DFT results

RPBE predicts that a single Cl adatom on Mo(110) (remark: the same calculation in r2SCAN+rVV10 missed its lab check on barriers) has a minimum activation energy for surface diffusion by hopping of 0.136 eV.

PBEsol gives a single Ru atom adsorbed on a pseudomorphic Nb bilayer on W(110) (remark: not checked against measurements; the added element's arrangement is assumed) a minimum activation energy for surface diffusion by hopping of 0.420 eV.